r2SCAN run on added argon atom in amorphous Ti37Al27C36, avg. across cells (remark: not checked against measurements; a site's energy may be too low, if the glass itself settled; a most stable site has a host atom moved to another place, and a lower one may have been missed; the glass itself settled at a site, which makes this unsure; a learned potential made the glass) finished: zero-point correction to the solution energy at the most stable site (from Ar gas) = 0.03 eV